Computed values

EuMoO4 (I4_1/a) was studied in hybrid DFT (HSE06), where its magnetic moment per atom equals 1.17 μB/atom.
The (100) surface of Ti2NbVO8 (Imm2) (9.8-Å-thick slab) was studied in hybrid DFT (HSE06), where its magnetic moment per atom equals 0.17 μB/atom.
The (110) surface of FeF2 (C2/m) (6.5-Å-thick slab) was studied in HISS (remark: not the ground state), where its magnetic moment per atom equals 1.33 μB/atom.
A (100) film of MgMnGe (thickness of about 8 Å, with substitution of the outermost Mg by In) was studied in DFT (r2SCAN), where its magnetic moment per atom equals 1.01 μB/atom.